DFT results

| formula | case | theory | remark | result |
|---|---|---|---|---|
| Si(110) surface with all other surface sites capped by H | reaction PH2C(CH3)3(g) → PHC(CH3)3* + H* (dissociative adsorption) at two bonded surface atoms (bare Si and bare Si), periodic surface cell, 1.25 nm² | transition-state theory on HSE06-D3(BJ)//r2SCAN+rVV10 | r2SCAN+rVV10 missed its lab check on barriers | log10 of the rate constant of crossing the barrier in s⁻¹ (from the adsorbed state, 400 °C) 7.3; log10 of the rate constant of crossing the barrier in s⁻¹ (from the adsorbed state, 600 °C) 8.7; log10 of the rate constant of crossing the barrier in s⁻¹ (from the adsorbed state, 800 °C) 9.5; log10 of the rate constant of crossing the barrier in s⁻¹ (from the adsorbed state, 1000 °C) 10.1 |
| amorphous SiO2 (4.1 OH/nm²) | etch step (*O)SiF3 + HF(g) + NH3(g) → *OH + NH3(g) + SiF4(g) (HF breaking the last Si-O back bond, with NH3 as the proton's relay; once the site has reacted with 2 HF), one Si at the site coordinated before the step to F at 1.56, 1.57 and 1.57 Å and O at 1.60 Å, 1.45 nm² simulation cell | transition-state theory on rev-vdW-DF2//r2SCAN+rVV10 | r2SCAN+rVV10 missed its lab check on barriers; one patch of a glass that a learned potential made; one site of one small amorphous model; the products lie above the transition state; the surface is metastable, as it has a lower form | log10 of the rate constant of crossing the barrier in s⁻¹ (from an intermediate, 25 °C) 6.6; log10 of the rate constant of crossing the barrier in s⁻¹ (from an intermediate, 250 °C) 9.6; log10 of the rate constant of crossing the barrier in s⁻¹ (from an intermediate, 600 °C) 11.2 |
| otherwise clean 2×1 surface of fully strained Si0.5Ge0.5(001) on Si, in-plane strain −2.0% | reaction Cl* + H* → HCl(g) (recombinative desorption) at neighbouring atoms of two dimers in one row (Si-Cl and Si-H), periodic surface cell, 2.36 nm² | transition-state theory on RPBE//r2SCAN+rVV10 | r2SCAN+rVV10 missed its lab check on barriers; one random arrangement of the alloy; the products lie above the transition state; the saddle may be that of another motion | log10 of the rate constant of crossing the barrier in s⁻¹ (400 °C) -1.1; log10 of the rate constant of crossing the barrier in s⁻¹ (600 °C) 2.4; log10 of the rate constant of crossing the barrier in s⁻¹ (800 °C) 4.7; log10 of the rate constant of crossing the barrier in s⁻¹ (1000 °C) 6.2 |